Computed values

r²SCAN run on hexagonal Sc6GaBi2 (space group P-62m) finished: electronic density of states at the Fermi level N(E_F) = 0.66 per eV per atom
r²SCAN run on rhombohedral CaLaNi17 (space group R3m) finished: electronic density of states at the Fermi level N(E_F) = 0.96 per eV per atom
r²SCAN run on tetragonal ScPdIn2 (space group I4/mmm) finished: electronic density of states at the Fermi level N(E_F) = 0.63 per eV per atom
r²SCAN run on rhombohedral MgPd4Ga3 (space group R3) finished: electronic density of states at the Fermi level N(E_F) = 0.40 per eV per atom
r²SCAN run on Y6Al2CN (space group Fm-3m) finished: electronic density of states at the Fermi level N(E_F) = 0.28 per eV per atom
r²SCAN run on ScNbSb (space group Pnma) finished: electronic density of states at the Fermi level N(E_F) = 0.46 per eV per atom
r²SCAN run on monoclinic Sr2NiP2 (space group C2/m) finished: electronic density of states at the Fermi level N(E_F) = 0.41 per eV per atom
r²SCAN run on rhombohedral Y2ZrNi9 (space group R-3m) finished: electronic density of states at the Fermi level N(E_F) = 0.90 per eV per atom